the reaction Mo(C6H6)(CO)3(g) + 3 N2O(g) → Mo(s) + C6H6(g) + 3 CO2(g) + 3 N2(g) was studied in RPBE//rev-vdW-DF2 (remark: this method missed its lab check, putting depositions too far uphill), where its electronic contribution to the reaction energy equals -8.48 eV, its ΔG_rxn (200 °C, each gas at 1 bar) equals -10.49 eV, its ΔG_rxn (300 °C, each gas at 1 bar) equals -10.88 eV and its ΔG_rxn (400 °C, each gas at 1 bar) equals -11.27 eV.
Within rev-vdW-DF2, the reaction RuCp2(g) + CH3CH(CH3)OH(g) → Ru(s) + 2 CpH(g) + CH3C(CH2)OH(g) (remark: this method missed its lab check, putting depositions too far uphill) is found to have an electronic contribution to the reaction energy of 1.24 eV, a ΔG_rxn (200 °C, each gas at 1 bar) of 0.20 eV, a ΔG_rxn (300 °C, each gas at 1 bar) of 0.00 eV and a ΔG_rxn (400 °C, each gas at 1 bar) of -0.19 eV.
Within RPBE//rev-vdW-DF2, the reaction RhH(CO)4(g) → Rh(s) + 4 CO(g) + 1/2 H2(g) (remark: this method missed its lab check, putting depositions too far uphill) is found to have an electronic contribution to the reaction energy of 2.20 eV, a ΔG_rxn (200 °C, each gas at 1 bar) of -0.20 eV, a ΔG_rxn (300 °C, each gas at 1 bar) of -0.65 eV and a ΔG_rxn (400 °C, each gas at 1 bar) of -1.10 eV.
the reaction Ir(EtCp)(CO)2(g) → Ir(s) + 19/20 cyclo[C(CHCH3)CHCHCHCH](g) + 2 CO(g) + 7/20 CH4(g) was studied in RPBE//rev-vdW-DF2 (remark: this method missed its lab check, putting depositions too far uphill), where its electronic contribution to the reaction energy equals 1.84 eV, its ΔG_rxn (200 °C, each gas at 1 bar) equals -0.01 eV, its ΔG_rxn (300 °C, each gas at 1 bar) equals -0.36 eV and its ΔG_rxn (400 °C, each gas at 1 bar) equals -0.70 eV.
the net deposition reaction TiBr₄ (g) + 4⁄3 Si₃H₈ (g) -> TiSi₂ (s) + 2 SiBr₂ (g) + 16⁄3 H₂ (g) was studied in r²SCAN+rVV10//rev-vdW-DF2 (remark: this method missed its lab check, putting depositions too far uphill), where its electronic contribution to the reaction energy equals 3.00 eV, its ΔG_rxn (200 °C, each gas at 1 bar) equals 0.05 eV, its ΔG_rxn (300 °C, each gas at 1 bar) equals -0.50 eV and its ΔG_rxn (400 °C, each gas at 1 bar) equals -1.05 eV.